RhPdGa₂ in P4/mmm, no. 123 by r2SCAN meta-GGA → electron occupation of the 4p subshell per gallium atom 2.1, DOS-weighted average of E − E_F over occupied Ga 4p states -4.69 eV